Computed values

## In3GaP4 [P-4m2]
PET-OMat-S (machine-learned potential) results
formation energy per atom: -0.26 eV atom⁻¹

## TlPS2TeSe [P1]
PET-OMAD-S (machine-learned potential) results
formation energy per atom: -0.09 eV atom⁻¹

## MoGeSi [P4/mmm]
r2SCAN meta-GGA results
formation energy per atom: -0.26 eV atom⁻¹

## Ga₄PNSb₂ [Pmm2]
HSE06 hybrid DFT results
formation energy per atom: -0.06 eV atom⁻¹

## Ti6CuSn2 [P-62m]
r2SCAN meta-GGA results
formation energy per atom: -0.25 eV atom⁻¹

## AgAlTe₂O₈ [C2/m]
r2SCAN meta-GGA results
formation energy per atom: -1.22 eV atom⁻¹

## HfW₂NbSi₄ [Pmm2]
DFT (PBEsol) results
formation energy per atom: -0.27 eV atom⁻¹

## Rb₂ZnGeTe₄ [I4̄2m]
r2SCAN meta-GGA results
formation energy per atom: -0.73 eV atom⁻¹

## Sc₃Ru₂Si [P4/mmm]
r2SCAN meta-GGA results
formation energy per atom: -0.70 eV atom⁻¹

## RbSr₂O₆I [R3̄]
SevenNet-l3i5 (machine-learned potential) results
formation energy per atom: -1.74 eV atom⁻¹

## MgCd₂ZnSO₃ [Pm]
rMS-RPBEl results
remark: doubtful: it includes the strain energy of another functional's geometry
formation energy per atom: -1.21 eV atom⁻¹

## YW₂B₆ [P6/mmm]
HSE06 hybrid DFT results
remark: doubtful: it includes the strain energy of another functional's geometry
formation energy per atom: -0.30 eV atom⁻¹